Calculated properties

formula, symmetry, functional, bulk modulus B_0 [GPa]
Mg4ScLa3, "P4/mmm, tetragonal", DFT-r2SCAN, 35